DFT results

Formula  Case  Method  Remark  Result
the gas-phase reaction HfI4 + SiF(OSiH3)3 → HfFI3 + SiI(OSiH3)3  second reactant: a molecular model of a fluoride; surface modeled: silica  PBE0-D3(BJ)//ωB97X-D3(BJ)  not checked against measurements; another of the model's groups binds in the highest saddle, which may lie too low  ΔH‡ (298 K, singlet path, vs. separated reactants) 48.5 kJ/mol
S substituting for Cu at the non-ground-state (metastable) Σ5 (310)[001] symmetric tilt boundary in θ-CuAl$_2$  solute coverage of one atom per 0.91 nm²  RPBE  not checked against measurements  ΔW$_{sep}$ per solute atom (Rice-Wang), as-cleaved solute site, negative for embrittlement -0.70 eV